Simulation summary

crystal & space group & case & method & remark & result \\
\hline
LiRuO3 & C2/m & - & N12 & - & volume 10.1 Å³/atom \\
TiHf$_5$C$_5$N & P2/m & neutral $\mathrm{H_{i}}$, 24-atom cell, μ$_i$ = μ$_i$(pure element) & r2SCAN-L & doubtful: it includes the strain energy of another functional's geometry & E$_f$ 1.11 eV \\
Co3AuSb12 & R-3 & neutral Co-on-Sb antisite (next to 2 Co), 32-atom cell & DFT (PBEsol) & - & density of states N(E) averaged over approximately E$_F$ ± 0.4 eV 0.426 states/eV per atom; spin polarization around the Fermi energy -12.45 %; cell spin magnetic moment 2.01 μB; largest single-site spin moment (m$_{max}$) 1.517 μB \\
RbMnI$_3$ & P6$_3$/mmc & $\mathrm{Al_{Mn}}$, site fraction 1/6 & PBE0 & - & calculated largest eigenvalue gap in the neighborhood of the Fermi level 1.893 eV; calculated highest occupied to lowest unoccupied eigenvalue gap 1.625 eV; cell spin magnetic moment 4 μB; largest single-site spin moment (m$_{max}$) 4.531 μB \\
Ga$_4$AlAs$_2$Sb$_3$ & Cm & neutral $\mathrm{Al_{Ga}}$ (next to 4 Sb), calculated in a cell of 30 atoms & hybrid DFT (HSE06) & - & calculated largest eigenvalue gap in the neighborhood of the Fermi level 1.143 eV; calculated highest occupied to lowest unoccupied eigenvalue gap 1.143 eV \\
Cs$_2$PdHgBr$_6$ & I4/mmm & $\mathrm{Cl_{Br}}$ (next to 1 Pd), site fraction 1/24 & PBE0 & - & calculated largest eigenvalue gap in the neighborhood of the Fermi level 3.257 eV; calculated highest occupied to lowest unoccupied eigenvalue gap 3.257 eV \\
Ti$_2$Ni & I4/mcm & (100) face, 11.9 Å thick & DFT-LDA & doubtful: it includes the strain energy of another functional's geometry & surface energy σ 2.40 J/m^2 \\
Mn$_2$CoAl & F$\bar{4}$3m & $\mathrm{Ge_{Mn}}$ (next to 4 Co and 4 Mn), site fraction 1/16 & r2SCAN+rVV10 & - & substitution energy -0.25 eV \\
TaRh & Pmma & $\mathrm{W_{Ta}}$ (site 1 of 2), site fraction 1/12 & DFT (r2SCAN) & - & cell length a 13.67 Å; b-axis length 2.839 Å; unit-cell parameter c 4.808 Å; average distance from the dopant site to its 12 nearest neighbors 2.787 Å; relative change in volume per atom -0.527 % \\
Ca$_2$Al$_2$SiGeO$_8$F$_2$ & C2 & - & DFT (r2SCAN) & - & hole eff. mass (directional harmonic avg.) 2.514 m₀; shear modulus (VRH average) 73.15 GPa; E$_{VRH}$ 185.2 GPa; energy relative to the composition-weighted average of CaAlSiO$_4$F and CaAlGeO$_4$F in their C2/c forms 3.647 meV per atom; VRH Poisson's ratio 0.266; polycrystalline longitudinal sound velocity 7.817 km/s \\
In6P2AsSb3 & Pmm2 & - & hybrid DFT (HSE06) & - & calculated largest eigenvalue gap in the neighborhood of the Fermi level 0.304 eV; calculated highest occupied to lowest unoccupied eigenvalue gap 0.304 eV \\
AgAlSTe & Cc & - & hybrid DFT (HSE06) & - & cell length a 8.567 Å; b-axis length 8.589 Å; unit-cell parameter c 6.872 Å; volumetric mass density 4.760 g cm⁻³; average nearest-neighbor distance 2.437 Å; β (conventional cell) 125.6 deg \\
Fe$_2$Pt$_2$Pd$_5$ & C2/m & (010) face, 3.8 Å thick & hybrid DFT (HSE06) & doubtful: it includes the strain energy of another functional's geometry & surface energy σ 1.68 J/m^2 \\
Co4PtNi & Pmm2 & neutral Pt vacancy, 36-atom cell & DFT (PBEsol) & - & density of states N(E) averaged over approximately E$_F$ ± 0.4 eV 1.144 states/eV per atom; spin polarization around the Fermi energy -59.11 %; cell spin magnetic moment 46.32 μB; largest single-site spin moment (m$_{max}$) 1.807 μB \\
InGa$_4$N$_5$ & Imm2 & $\mathrm{C_{N}}$ (next to 2 Ga and 2 In), site fraction 1/15 & vdW-DF-cx & doubtful: the moment doesn't fit the electron count, so bands are partly filled on this k-mesh & cell spin magnetic moment 0.832 μB; largest single-site spin moment (m$_{max}$) 0.334 μB \\
RbGaPH & P3m1 & (11$\bar{2}$0) face, 3.9 Å thick & r2SCAN+D3(BJ) & - & surface energy σ 0.49 J/m^2 \\
B2 NiMn & - & $\mathrm{W_{Mn}}$, doped with 12.5% tungsten & DFT (r2SCAN) & - & cell length a 2.931 Å; average distance from the dopant site to its 8 nearest neighbors 2.526 Å; relative change in volume per atom 1.192 % \\
Zr$_2$SnPtSe$_8$ & P3m1 & $\mathrm{S_{Se}}$ (site 3 of 8), site fraction 1/32 & rVV10 & - & substitution energy -0.56 eV \\
VPd$_2$Cu & P4/mmm & (110) face, 7.7 Å thick & DFT (r2SCAN) & - & E$_{vac}$ − E$_F$ 4.58 eV \\
CoAl$_6$Ge$_2$ & P$\bar{6}$2m & (10$\bar{1}$0) face, 11.5 Å thick & r2SCAN+rVV10 & - & E$_{vac}$ − E$_F$ 4.01 eV \\
Cd2Zn2S3Se & R3m & In substituting for Cd (site 1 of 2), 1 in 8 & DFT (r2SCAN) & - & substitution energy 1.21 eV \\
SrCa$_3$Cu$_4$ & P3m1 & $\mathrm{Ag_{Cu}}$ (site 2 of 4), site fraction 1/16 & DFT (PBEsol) & - & density of states N(E) averaged over approximately E$_F$ ± 0.4 eV 0.615 states/eV per atom \\
SiGe & C2/m & (001) surface, 6.7 Å film, hydrogen-capped & HSE06@PBE & doubtful: the cell's symmetry or starting geometry may have kept it from a lower structure & calculated minimum direct energy gap 2.520 eV \\
AgNCO & Cmcm & neutral $\mathrm{N_{C}}$, 32-atom cell, μ$_i$ = μ$_i$(pure element) & rev-vdW-DF2 & doubtful: it includes the strain energy of another functional's geometry & E$_f$ 1.01 eV \\